DFT-r2SCAN gives ZrTa2C3 in P-3m1, No. 164 a V/N of 11.7 Å^3/atom.
PBEsol on HSE06 bands + SOC predicts that GaBNP in P3m1, No. 156 has an electron mobility (directional average, 300 K) of 1012 cm²/Vs, a basal-plane electron mobility at 300 K of 877.1 cm²/Vs, a c-axis component of the electron mobility tensor at 300 K of 1283 cm²/Vs, a mean electron mobility in the plane of strain at 300 K of 877.1 cm²/Vs, a 300 K electron mobility, perpendicular to the plane of strain of 1283 cm²/Vs and a Tr(μh)/3 at T = 300 K of 206.8 cm²/Vs.
SCAN gives HfNiSi in F-43m a c44 of 99.12 GPa, a polycrystalline Poisson's ratio ν (Hill average) of 0.257, a longitudinal wave speed cL in a polycrystal of 5.686 km s⁻¹, a S-wave velocity of the polycrystalline material of 3.253 km s⁻¹ and a Debye temperature from elastic constants of 430.1 K.
PET-OMAD-S (machine-learned potential) predicts that TaMoN in P4/nmm, No. 129 has a shear modulus (VRH average) of 160.1 GPa, a Young's modulus E in the Hill approximation of 409.1 GPa, a c11 of 481.8 GPa, a c12 of 286.6 GPa, a c13 of 170.2 GPa and a c33 of 548.5 GPa.
DFT-r2SCAN gives HfZr3N4 in P4/mmm, No. 123 a compression modulus of 267 GPa.
DFT-PBE predicts that wurtzite BP in P63mc (+1.6% biaxial strain in the (11-20) plane) has a directional harmonic mean hole mass ⟨1/mh*⟩⁻¹ of 0.363 m_e.
DFT-PBEsol gives NiAs-type MgSe a ΔEf of -1.26 eV atom⁻¹. Experiment gives MgSe (phase not stated) a formation enthalpy of -65.2 kcal/mol, or -1.41 eV/atom (298 K).
rev-vdW-DF2 predicts that WC-type TaAs has a V/N of 17.4 Å^3/atom.